Q: What does PBE0-D3(BJ) give for the gas-phase reaction Si2H6 → SiH2(SiH3) + H?
A: The BDE_298 is 353.7 kJ mol⁻¹ and the entropy of reaction at 298 K and 1 bar is 133 J/(mol K).

Task: estimate the ωB97M-V//ωB97X-D3(BJ) result for the gas-phase DEA reaction CF3CH2OCF2CHF2 + e⁻ → CHF2CF2OCHCF3⁻ + H (parent molecule: 1,1,2,2-tetrafluoroethyl 2,2,2-trifluoroethyl ether) (remark: not checked against measurements).
Answer: thermodynamic threshold energy at 0 K 2.04 eV

Q: What does r2SCAN+rVV10 give for Mn2(CO)10 adsorbed on the bare (111) facet of Cu (not dissociated, surface concentration 0.67E14 cm-2) (remark: at best metastable, as a reacted form is lower in r2SCAN+rVV10)?
A: The minimum non-bonding separation of adsorbate O from surface Cu is 2.95 Å.

Task: estimate the one-shot HSE06 on r2SCAN+rVV10 orbitals and geometries result for a free-standing (110) film of 4 cation layers cut from rutile (P42/mnm) GeO2 (2×1 cell, with 1 H2O taken up on each face per 36 Å² cell) (remark: not checked against measurements; sensitive to the arrangement of H; the k-mesh can miss a band edge).
Answer: electron affinity from the bulk CBM, averaged over both surfaces 4.59 eV

Q: What does GGA-PBEsol give for a Ge dopant on an Al site (GeAl) in cubic aluminum monophosphide (q = +1)?
A: The separation between the germanium atom and each of its 4 nearest phosphorus atoms is 2.36 Å and the harmonic germanium–phosphorus stretch constant for the 4 closest phosphorus atoms is 6.7 eV/Å².

Task: estimate the PBEsol + Landauer transport result for the fcc Cu(111) / 4 atomic planes of bcc Nb(110) / fcc Cu(111) junction (listed from the bottom up, matched at 14:10:14 surface cells, strained by up to 2.1%, each crystal's close-packed rows turned from the last one's by 9° then 9°, the two leads aligned) (remark: the same calculation in r2SCAN missed its lab check on sharp joins of pure metals; an idealized interface).
Answer: specific resistance 1.00 fΩ m², mean probability of electron backscattering at the interface 52.8 % and areal Landauer conductance 0.5268 ×10¹⁵ S/m²

Task: estimate the r²SCAN result for Mo substituting for Co at the Σ11 (113)[1-10] symmetric tilt grain boundary in fluorite CoSi2 (substituting on the most compressed Co site, one solute atom per 0.94 nm²) (remark: not checked against measurements; the solute relaxes over 1 Å off that site).
Answer: segregation energy relative to a substitutional site in bulk CoSi2 (negative = favorable segregation) -0.17 eV

Task: estimate the r²SCAN result for sulfur at the (10-11)[1-210] symmetric tilt grain boundary in hcp ruthenium (Ru-site substitution at the loosest site, GB area per solute 0.66 nm²) (remark: this method missed its lab check).
Answer: impurity segregation energy with respect to the substitutional position in bulk Ru (negative = attractive) -0.28 eV